Calculated properties

Compound & Case & Functional & Remark & ΔE‡ (from the adsorbed state) [eV] & Transition-state energy referenced to the reactants at infinite separation [eV] & Reaction energy from the separated reactants to the adsorbed products [eV] & Reaction energy between isolated reactants and isolated products [eV] & E_des of the gaseous product [eV] \\
\hline
methylated amorphous SiO2 (a model of SiOCH), with 2.8 Si-CH3 and 1.4 OH per nm², carrying the product of O-H* + MoO2Br2 → O-MoO2Br* + HBr & reaction MoO2Br* + H2 → MoHO2* + HBr, 1.45 nm² cell & ωB97M-V//r²SCAN+rVV10 & not checked against measurements; one patch of a glass that a learned potential made; the slab may have a lower form & 1.58 & 1.51 & 0.96 & 1.30 & 0.33 \\